DFT results

amorphous In-Zn-O with In:Zn = 5:1, In atom (neighbours O at 2.01, 2.07 and 2.17 Å; nearest metal Zn at 3.36 Å; 1.79 Å from the defect) with the most spin in its sphere at an O vacancy (charge +1; the missing O was bonded to 3 In; nearest metals In at 1.8 Å, In at 2.0 Å, In at 2.2 Å, In at 3.6 Å and In at 3.6 Å) by HSE06 on r²SCAN geometries (remark: a learned potential made the glass; this form is never the stable one in HSE06) -> s-orbital spin population in the atom's PAW sphere 0.099 electrons, p contribution to the atom's net spin in its projector augmented-wave (PAW) sphere 0.083 electrons, l = 2 spin population in the atom's PAW augmentation sphere 0.005 electrons
adsorbed Al(CH3CH(CH2)CH3)3I on the Al-terminated (110) surface of γ-TiAl by RPBE//rev-vdW-DF2 (remark: the same calculation in rev-vdW-DF2 missed its lab check) -> formation energy (reference phases: Al(s), CH4(g), HI(g), H2(g)) 8.72 eV
H_i in a-In-Ga-Zn-O (In:Ga:Zn = 4:2:3), 168-atom supercell, sample 5, EF at the CBM, referenced to ½H2 by HSE06 (relaxed in HSE06) (remark: a learned potential made the glass; not checked against measurements) -> lowest defect formation energy over all sites, charge state +1 -1.31 eV, defect formation energy at the lowest-energy site (q = -1, only the hydride counted for q = -1) 0.88 eV
Ti(NMe2)4 adsorbed on Si(100)-(2×1), with one OH and one H on each dimer, and every OH on the same side of the row, associative (non-dissociative) adsorption at 0.85 nm⁻² by ωB97M-V//r²SCAN+rVV10 (remark: not checked against measurements) -> adsorption energy E_ads (negative = exothermic) -0.94 eV
aqueous conversion of [MoO2(C2H3O3)(OH)(H2O)] (octahedral, singlet, ligand bound by 1 alcohol OH and 1 carboxyl O, protonated at coordinated alcohol O) to [MoO2(C2H2O3)(H2O)2] (octahedral, singlet, ligand bound by 1 alcohol O and 1 carboxyl O), balanced by liquid water; ligand, in any protonation state: glycolate by ωB97M-V/SMD//B3LYP-D4 with 12 explicit outer waters and a learned potential's vibrations (remark: not checked against measurements; unsure by about 10 kJ/mol) -> ΔG°(25 °C) 13.0 kJ mol⁻¹
non-crystalline InGaZnO4, Zn atom (bonded to 4 O; to 5 O without the defect; 2.59 Å from the defect) at an O vacancy holding one H (charge +1; as H on metal; the missing O was bonded to 1 In and 3 Zn; nearest metals Zn at 1.8 Å, Zn at 2.0 Å, In at 2.2 Å, Zn at 2.6 Å and Ga at 3.3 Å) by r2SCAN (remark: not checked against measurements; a learned potential made the glass; without the cell's charged background, about 0.2 eV higher per unit of positive charge; with the core hole its sign may differ) -> initial-state ΔBE(Zn 1s) vs. the Zn mean in the defect-free film 0.40 eV, Zn 1s BE shift (initial state only, same atom, defective minus pristine) 0.42 eV
C* on Ni/Si-terminated NiSi(111) by rev-vdW-DF2 (remark: the surface itself rearranges) -> shortest C–Si bond length between adsorbate and surface 1.85 Å, shortest C–Ni bond length between adsorbate and surface 2.14 Å
aqueous cleavage of the Al-F bond of AlF2(H2O)3-F by F⁻, 1 M etchant, 3 more waters treated explicitly, bond from the metal to the incoming group forms first by LC-ωPBE-D3(BJ)/SMD//B3LYP-D4 (remark: this method missed its lab check; ωB97M-V's barriers on metals are below measured ones) -> effective activation Gibbs energy at 25 °C (maximum rise above the lowest preceding minimum, reactants included) 42.3 kJ mol⁻¹, decadic logarithm of the Eyring–Polanyi rate per bond in s⁻¹ at 25 °C with etchant at 1 mol dm⁻³ 5.4
reaction Mo(C6H6)2* + O* → Mo(C6H6)* + cyclo[CH(O)CHCHCHCHCH]* on Mo(110) precovered with 9.1 O per nm², slab cell with a surface area of 1.75 nm² by rev-vdW-DF2 (remark: this method missed its lab check on clean surfaces' barriers; the barrier may be far too high, as the path may not begin at the reactant's lowest pose; a lower path, on which other bonds change too, may exist; the clean surface's value is doubtful; DFT didn't follow the whole path; the clean surface's cell may differ in width; it binds differently on the clean surface) -> ETS(covered) − ETS(clean), both relative to the gas phase 1.02 eV
ZrCl4 precursor or reactant on a fluorinated hexagonal wurtzite ZnO(10-10) surface with 11.9 fluorine atoms per nm², coverage 0.75 per nm², reacted: split into ZrF2Cl3 (with F2 from the surface, on O and Zn) and Cl (on Zn), 1 Zr-Cl bond opened by RPBE-D3//r²SCAN+rVV10 (remark: not checked against measurements; the surface is metastable, as it has a lower form; other products may be lower) -> reaction energy for chemisorption from the gas, with reaction at the surface (negative = exothermic) -1.47 eV
silyl-transfer reaction SiH(CH3)3 + SiH4 → CH3Si(CH3)2SiH3 + H2 in the gas phase by transition-state theory with Eckart tunneling on r²SCAN-D4//ωB97X-D3(BJ) (remark: not checked against measurements) -> log₁₀ of the rate coefficient in cm³ molecule⁻¹ s⁻¹ at 100 °C in the high-pressure limit -51.4, log₁₀ of the rate coefficient in cm³ molecule⁻¹ s⁻¹ at 200 °C in the high-pressure limit -43.2, log₁₀ of the rate coefficient in cm³ molecule⁻¹ s⁻¹ at 300 °C in the high-pressure limit -37.8, log₁₀ of the rate coefficient in cm³ molecule⁻¹ s⁻¹ at 400 °C in the high-pressure limit -33.9
Hf0.5Zr0.5O2/SiO2/Si(001), Hf atom (bonded to 6 O at 2.00 to 2.13 Å; 3.8 Å into the amorphous Hf0.5Zr0.5O2 from the SiO2/Hf0.5Zr0.5O2 interface nearest the channel's lower face) in a stack by HSE06 (remark: one small model of the interface) -> hafnium partial atomic charge (IAO scheme, ground state) 1.50 e
wurtzite gallium(III) nitride, nearest-neighbor F_N–P_N pair, charge +2, atom: F with 4 Ga at 2.17 to 2.24 Å, part of the defect by r²SCAN ΔSCF (remark: such values missed their lab check, which had only other elements) -> F 1s XPS chemical shift vs. F on the N site (q = +2) -0.11 eV, F 1s BE shift due to initial-state effects, relative to the F-on-N defect at q = +2 -0.07 eV, final-state relaxation contribution to the F 1s BE shift (reference: F on the N sublattice at charge +2) -0.04 eV
a 5-layer stack of WSe2 in AbA BcB CaC AbA CaC stacking, sites lettered from the bottom, anions in capitals by rev-vdW-DF2 (remark: not checked against measurements) -> lattice constant set equal to that of the freestanding monolayer 3.299 Å, Eb per interface 22.48 meV Å⁻², electrostatic potential difference (vacuum above minus vacuum below) -106.8 mV, out-of-plane polarization P_2D (positive upward) -0.946 pC/m
bare W(110), surface W atom (bonded to 10 W, and to 2 C and Mo of the adsorbate; level with the adsorbate-free surface's top heavy atom) beside the adsorbed product of the step Mo(CO)6 → Mo(CO)5* + CO*, coverage 0.88 per nm² by r²SCAN+rVV10 (remark: the product may have lower forms) -> shortest W–W bond length 2.66 Å, W-W bond length (max) 3.40 Å, d_min(W_surf–C_ads) 2.12 Å, maximum bond length r_max(W–C_ads) 2.20 Å, W(surface)-Mo(adsorbate) bond distance 2.86 Å
cobalt disilicide (Fm-3m, No. 225), point defect Nb_i by LAK + defect scattering theory (remark: not checked against measurements) -> specific residual resistivity (dilute limit) 9.09 μΩ cm per at.%